Computed values

At the DFT-LDA level, substitutional Co on the Ir site (next to 6 Al, 4 Ir, 2 Ru and 2 Ti) in Al$_{4}$Ir$_{3}$Ru$_{3}$Ti$_{2}$ (space group Imm2, no. 44) (sublattice concentration 1/6) shows a DOS near E$_{F}$ (about ±0.4 eV) of 0.329 states/eV per atom.

At the hybrid DFT (HSE06) level, a (010)-oriented surface of Rh$_{5}$V (space group Cmmm, no. 65) (11.2 Å thick layer) shows a calculated band gap E$_{g}$ of 0.00 eV.

At the r2SCAN+D4 level, Te substituting for Se (next to 1 Se) in LaSe2 (space group P21/c) (1 in 16) shows a substitution energy E$_{sub}$ of 0.59 eV.

At the DFT (r2SCAN) level, CsRb3Li2Sb2 (space group Pm) shows an average distance from Cs to its 15 nearest neighbors of 4.159 angstrom and an average distance from Rb to its 15 nearest neighbors of 4.165 angstrom.

At the HISS level, a neutral Ta vacancy (site 3 of 3) in C$_{6}$Nb$_{2}$Ta$_{3}$Ti (space group P1, no. 1) (24-atom simulation cell) shows a DOS near E$_{F}$ (about ±0.4 eV) of 0.202 states/eV per atom.

According to hybrid DFT (HSE06), substitutional Bi on the Mo site in Chevrel-phase Mo$_{3}$Te$_{4}$ (sublattice concentration 1/12) has a calculated E$_{gap}$ (HOMO-LUMO) of 0.000 eV.

At the DFT (PBEsol) level, V5Pd (space group C2/m) shows a bulk modulus B$_{0}$ of 208 GPa.

At the DFT-LDA level, substitutional Sc on the Sn site in ilmenite-type calcium stannate (sublattice concentration 1/8) (remark: doubtful: it includes the strain energy of another functional's geometry) shows a substitution energy E$_{sub}$ of -2.01 eV.

At the DFT (r2SCAN) level, a neutral Mo vacancy (6-fold site) in MoN$_{2}$Zr (space group P31m, no. 157) (36-atom simulation cell) shows a mean outward displacement of first-shell atoms from the defect site of 0.114 angstrom and a maximum host-atom displacement of 0.203 angstrom.

According to DFT (r2SCAN), La$_{2}$O$_{6}$SrZr (space group R3, no. 146) has an electron effective mass m* of 0.70 m_e.

At the HISS level, a (001)-oriented surface of Ni$_{7}$Pt$_{5}$ (space group C2/m, no. 12) (5.5 Å thick layer) (remark: doubtful: it includes the strain energy of another functional's geometry) shows a surface formation energy of 1.84 J m-2.

According to SevenNet-l3i5 (machine-learned potential), GeNi$_{2}$SbZr$_{2}$ (space group I-42d, no. 122) (remark: without LO-TO splitting) has a highest optical phonon frequency at Γ of 244 cm-1.

At the DFT (PBEsol) level, lead dioxide (space group Pnma, no. 62) (remark: doubtful: the average over energy may be far from the value at the Fermi level itself, and can even change the other way) shows a DOS near E$_{F}$ (about ±0.4 eV) of 0.573 states/eV per atom.

According to DFT (PBEsol), a neutral Ca vacancy (site 2 of 4) in Ca$_{7}$GeN$_{2}$Sn$_{2}$ (space group Cmmm, no. 65) (24-atom host supercell, chemical potentials taken from the elemental phases) has a defect formation enthalpy ΔH$_{f}$ of 2.72 eV.

At the DFT (r2SCAN) level, a (100)-oriented surface of IrTa (space group Pmma, no. 51) (13.7 Å thick layer) shows a surface formation energy of 2.38 J m-2.

According to DFT-LDA, substitutional Ru on the Rh site in CrRh$_{2}$Sn (space group P4/mmm, no. 123) (sublattice concentration 1/16) has a DOS near E$_{F}$ (about ±0.4 eV) of 0.846 states/eV per atom, a spin polarization near the Fermi level of 55.92 %, a net magnetic moment of the simulation cell (spin only) of 27.02 Bohr magnetons and a max. atomic spin moment m$_{s}$ of 3.013 Bohr magnetons.